Simulation summary

Q: What does TASK on r2SCAN geometries give for 3C-SiC (F-43m) containing 3.0×10²¹ cm⁻³ of substitutional Zn_C (6.25% of the C sublattice) (periodically repeated neutral dopants, lattice constants fixed at the undoped r2SCAN values, no SOC) (remark: not checked against measurements; the valence band edge is ill-defined)?
A: The calculated mean energy of the majority-spin Zn p level in the gap above the valence band edge is 1.22 eV, the calculated lower edge of the majority-spin Zn p in-gap level relative to the valence band maximum is 0.80 eV, the calculated E$_{top}$ of the majority-spin Zn p gap level − E$_{VBM}$ is 1.66 eV, the electron filling of the majority-spin zinc p level in the bandgap is 100 % and the fraction of the majority-spin Zn p in-gap state localized on Zn is 29 %.